First-principles data

Q: What does DFT (PBE) give for HfO₆Zr₂ in I4/mmm (pressure: 12 GPa)?
A: The computed lowest direct bandgap is 3.793 eV.

Q: What does PBE+D2 give for Sb₂Se₂Te in R-3m (under biaxial strain of +1% in the (0001) plane) (remark: doubtful: the gap is so narrow that the bands may be crossed or inverted)?
A: The computed lowest direct bandgap is 0.104 eV.